First-principles data

Compound & Symmetry & System & Functional & Result \\
\hline
MgMnSi₂O₆ & C2/c, no. 15 & at 600 K & r2SCAN+U & phonon thermal conductivity (κph) 2.7 W/(m·K); κL (isotopically pure) 2.7 W/(m·K); lattice thermal conductivity of a polycrystal with 100 nm grains 2.5 W/(m·K); phonon thermal diffusivity 0.86 mm²/s; isochoric heat capacity per unit volume 3.17 MJ/(m³ K); heat-capacity-weighted anharmonic linewidth (% of frequency) 5.1 \\
YCu₂ScTe₄ & P2/m, no. 10 & conduction-band electrons & HSE06 with spin–orbit coupling & thermopower at 600 K for a doping level of 1e+18 cm⁻³ -436 μV/K; thermopower at 600 K for a doping level of 1e+19 cm⁻³ -279 μV/K; thermopower at 600 K for a doping level of 1e+20 cm⁻³ -127 μV/K; thermopower at 600 K for a doping level of 1e+21 cm⁻³ -103 μV/K \\